[hybrid DFT (HSE06)] alpha-La2W2O9, P-on-O substitution (site 7 of 9), on 1 of 18 sublattice sites: substitution energy = 6.38 eV